Computed values

AM05 run on magnesium cadmium telluride (MgCd2Te3) in P63mc, #186 finished: volume = 35.0 Å³ per atom
PBE run on ScPb2AsO6 in Imm2 finished: volume = 12.7 Å³ per atom
MS2 run on Ga3Al2InN3P3 in P31m, #157, biaxially strained by +3% in the (11-20) plane finished: volume = 16.7 Å³ per atom
PBE run on Ca4PSbO in I4mm, #107, biaxially strained by +0.8% in the (001) plane finished: volume = 24.5 Å³ per atom